1. ZrSeH2 in R3m, No. 160: HSEsol computed smallest direct gap 0.965 eV
2. NaAg2YCl6 in R-3: HSE06 computed smallest direct gap 4.772 eV